{"formula": "Al3Zr", "sg": "#139", "case": "hop of a host Zr atom into an adjacent Zr vacancy, 4.09 Å jump with fractional vector 0, 0, -0.24, D023 structure", "xc": "RPBE + a wind-force scattering model", "remark": "the same calculation in r2SCAN missed its lab check; may depend on the cell's size; the crystal distorts easily, so it may depend on the cell; another atom leaves its site on the way; its sign is often wrong in transition metals", "wind effective charge–resistivity product K for current along the hop direction (negative if the atom is pushed with the electrons) [micro-ohm cm]": -325}